rhombohedral NbBi6O12 (space group R-3) by r2SCAN meta-GGA (remark: has imaginary modes; may be too low, without LO-TO splitting) -> ω_max 743 cm^-1
orthorhombic NiBaF4 (space group Cmc21) by r2SCAN+U -> ω_max 522 cm^-1, maximum longitudinal phonon frequency at the Gamma point 522 cm^-1, average phonon frequency ⟨ω⟩ 233 cm^-1, first-moment Debye temperature 446 K, largest gap in the vibrational density of states (VDOS) 0 cm^-1, zero-point vibrational energy (ZPVE) 43.3 meV/atom
orthorhombic AlAuSe2 (space group Ibam) by r2SCAN+rVV10 -> ω_max 442 cm^-1, average phonon frequency ⟨ω⟩ 174 cm^-1, first-moment Debye temperature 333 K, largest gap in the vibrational density of states (VDOS) 49 cm^-1, zero-point vibrational energy (ZPVE) 32.3 meV/atom, isochoric specific heat capacity (298 K) 0.241 J g⁻¹ K⁻¹
O'3-NiNaO2 by r2SCAN+U -> ω_max 650 cm^-1, maximum longitudinal phonon frequency at the Gamma point 648 cm^-1, average phonon frequency ⟨ω⟩ 356 cm^-1, first-moment Debye temperature 683 K, largest gap in the vibrational density of states (VDOS) 0 cm^-1, zero-point vibrational energy (ZPVE) 66.2 meV/atom
orthorhombic Ag2BaGeS4 (space group I222) by r2SCAN meta-GGA -> ω_max 404 cm^-1, maximum longitudinal phonon frequency at the Gamma point 404 cm^-1, average phonon frequency ⟨ω⟩ 170 cm^-1, first-moment Debye temperature 325 K, largest gap in the vibrational density of states (VDOS) 77 cm^-1, zero-point vibrational energy (ZPVE) 31.6 meV/atom
monoclinic Y2TeO6 (space group P21/c) by r2SCAN meta-GGA -> ω_max 745 cm^-1, maximum longitudinal phonon frequency at the Gamma point 745 cm^-1, average phonon frequency ⟨ω⟩ 368 cm^-1, first-moment Debye temperature 706 K, largest gap in the vibrational density of states (VDOS) 22 cm^-1, zero-point vibrational energy (ZPVE) 68.4 meV/atom
tetragonal Pb2BaIF5 (space group P4/nmm) by r2SCAN meta-GGA -> ω_max 380 cm^-1, maximum longitudinal phonon frequency at the Gamma point 373 cm^-1, average phonon frequency ⟨ω⟩ 160 cm^-1, first-moment Debye temperature 307 K, largest gap in the vibrational density of states (VDOS) 0 cm^-1, zero-point vibrational energy (ZPVE) 29.8 meV/atom
hexagonal Ca3SbBO3 (space group P63/mmc) by r2SCAN meta-GGA -> ω_max 1338 cm^-1, maximum longitudinal phonon frequency at the Gamma point 1314 cm^-1, average phonon frequency ⟨ω⟩ 369 cm^-1, first-moment Debye temperature 708 K, largest gap in the vibrational density of states (VDOS) 292 cm^-1, zero-point vibrational energy (ZPVE) 68.7 meV/atom
ZrMn6Ge6 (space group P6/mmm) by r2SCAN meta-GGA (remark: may be too low, without LO-TO splitting) -> ω_max 354 cm^-1
AgAlGeS4 (space group I-4) by r2SCAN meta-GGA -> ω_max 471 cm^-1, maximum longitudinal phonon frequency at the Gamma point 471 cm^-1, average phonon frequency ⟨ω⟩ 233 cm^-1, first-moment Debye temperature 447 K, largest gap in the vibrational density of states (VDOS) 40 cm^-1, zero-point vibrational energy (ZPVE) 43.3 meV/atom
tetragonal Ca4SbPO (space group I4mm) by r2SCAN meta-GGA -> ω_max 462 cm^-1, maximum longitudinal phonon frequency at the Gamma point 436 cm^-1, average phonon frequency ⟨ω⟩ 196 cm^-1, first-moment Debye temperature 376 K, largest gap in the vibrational density of states (VDOS) 8 cm^-1, zero-point vibrational energy (ZPVE) 36.4 meV/atom
CsErCdTe3 (space group Cmcm) by r2SCAN+rVV10 -> ω_max 176 cm^-1, maximum longitudinal phonon frequency at the Gamma point 176 cm^-1, average phonon frequency ⟨ω⟩ 89 cm^-1, first-moment Debye temperature 171 K, largest gap in the vibrational density of states (VDOS) 0 cm^-1, zero-point vibrational energy (ZPVE) 16.6 meV/atom
tetragonal Ti5GeSb2 (space group I4/mcm) by r2SCAN meta-GGA -> ω_max 340 cm^-1, average phonon frequency ⟨ω⟩ 194 cm^-1, first-moment Debye temperature 372 K, largest gap in the vibrational density of states (VDOS) 0 cm^-1, zero-point vibrational energy (ZPVE) 36.0 meV/atom, isochoric specific heat capacity (298 K) 0.332 J g⁻¹ K⁻¹
tetragonal ZrHfON2 (space group I4mm) by r2SCAN meta-GGA -> ω_max 943 cm^-1, maximum longitudinal phonon frequency at the Gamma point 943 cm^-1, average phonon frequency ⟨ω⟩ 373 cm^-1, first-moment Debye temperature 715 K, largest gap in the vibrational density of states (VDOS) 0 cm^-1, zero-point vibrational energy (ZPVE) 69.3 meV/atom
tetragonal AgSrSeF (space group P4/nmm) by r2SCAN meta-GGA -> ω_max 365 cm^-1, maximum longitudinal phonon frequency at the Gamma point 365 cm^-1, average phonon frequency ⟨ω⟩ 143 cm^-1, first-moment Debye temperature 274 K, largest gap in the vibrational density of states (VDOS) 20 cm^-1, zero-point vibrational energy (ZPVE) 26.6 meV/atom
DyPtAs (space group P63/mmc) by r2SCAN meta-GGA -> ω_max 250 cm^-1, average phonon frequency ⟨ω⟩ 120 cm^-1, first-moment Debye temperature 231 K, largest gap in the vibrational density of states (VDOS) 58 cm^-1, zero-point vibrational energy (ZPVE) 22.3 meV/atom, isochoric specific heat capacity (298 K) 0.167 J g⁻¹ K⁻¹